Computed values

| formula | symmetry | system | method | remark | result | lab value |
|---|---|---|---|---|---|---|
| Hf2TiO6 | P42/mnm | - | DFT-r2SCAN | - | G 112 GPa; elastic modulus (E) 289 GPa | - |
| rutile MnF$_2$ | No. 136 | temperature: 300 | DFT-r2SCAN | without scattering by spins | phonon thermal conductivity κ$_{ph}$ in the direction where it is highest, from the Boltzmann equation with r2SCAN at room temperature 8.35 W m-1 K-1; r2SCAN-BTE orientationally averaged lattice thermal conductivity at room temperature in the isotopically pure limit 6.73 W m-1 K-1; lattice thermal conductivity along the a axis at room temperature from the Boltzmann transport equation with r2SCAN 5.91 W m-1 K-1; lattice thermal conductivity along the b axis at room temperature (BTE, r2SCAN) 5.91 W m-1 K-1; c-axis lattice thermal conductivity at room temperature from the Boltzmann transport equation with r2SCAN 8.35 W m-1 K-1 | thermal conductivity 7.7 W/(m K) (single crystal, along a, 300 K) |